Within RPBE on rescaled r2SCAN geometries, (111) cleavage through a layer of substitutional Cr on Cu sites in Cu (Fm3̄m, No. 225) (4.52 Cr per nm² or 1 per 4 primitive cells of the plane, neutral cell, cut between atomic planes 2.06 Å apart) (remark: the same calculation in r2SCAN missed its lab check) is found to have a change in relaxed ideal work of fracture per Cr atom (energy at the new surface minus that in the bulk, negative if embrittling) of 0.11 eV and a relative change in relaxed W_sep vs. the pure crystal of 3.3 %.